{"compound": "cubic LiCl(100)/InSe(0001) (P6₃/mmc) interface", "method": "r²SCAN+rVV10 with HSE06 band edges", "valence offset (film less substrate) [eV]": -2.28, "conduction offset (film less substrate) [eV]": 4.50}